Q: What does HSE06+SOC give for free carriers (electrons) in Ga4SnSb2Se [I-42m]?
A: The maximum PF/τ at 300 K with a Seebeck coefficient of at least 100 μV/K in magnitude is 3.9 ×10¹⁰ W/(m K² s), the maximum PF/τ at 600 K with a Seebeck coefficient of at least 100 μV/K in magnitude is 13 ×10¹⁰ W/(m K² s) and the maximum PF/τ at 900 K with a Seebeck coefficient of at least 100 μV/K in magnitude is 32 ×10¹⁰ W/(m K² s).

Q: What does r2SCAN+SOC give for free carriers (electrons) in marcasite-type ruthenium diphosphide (remark: The undoped crystal's own electrons and holes change the coefficient by 10 μV/K or more up to 10¹⁸ per cm³ at 600 K and up to 10¹⁹ at 900 K, and the second set's often at heavier doping and lower temperature too. Those values, of which some even have their sign reversed, hang on the gap, and on giving electrons and holes the same relaxation time. r2SCAN usually makes a gap too narrow. HSE06 gives these bands a gap of 1.05 eV)?
A: The (S²σ/τ)_max at T = 300 K is 8.7 ×10¹⁰ W/(m K² s), the (S²σ/τ)_max at T = 600 K is 24 ×10¹⁰ W/(m K² s) and the (S²σ/τ)_max at T = 900 K is 51 ×10¹⁰ W/(m K² s).

Q: What does HSE06+SOC give for free carriers (electrons) in Na2PdF4 [P2_1/c] (remark: The electrons are so heavy that they may hop rather than move in bands, which the calculation assumes)?
A: The (S²σ/τ)_max at T = 300 K is 12 ×10¹⁰ W/(m K² s), the (S²σ/τ)_max at T = 600 K is 9.7 ×10¹⁰ W/(m K² s) and the (S²σ/τ)_max at T = 900 K is 7.3 ×10¹⁰ W/(m K² s).

Q: What does r2SCAN+SOC give for p-type carriers in BaPd2Se4 [P2_1/m] (remark: The undoped crystal's own electrons and holes change the coefficient by 10 μV/K or more up to 10¹⁸ per cm³ at 600 K and up to 10¹⁹ at 900 K, and the second set's often at heavier doping and lower temperature too. Those values, of which some even have their sign reversed, hang on the gap, and on giving electrons and holes the same relaxation time. r2SCAN usually makes a gap too narrow. HSE06 gives these bands a gap of 1.09 eV)?
A: The (S²σ/τ)_max at T = 300 K is 9.5 ×10¹⁰ W/(m K² s), the (S²σ/τ)_max at T = 600 K is 21 ×10¹⁰ W/(m K² s) and the (S²σ/τ)_max at T = 900 K is 26 ×10¹⁰ W/(m K² s).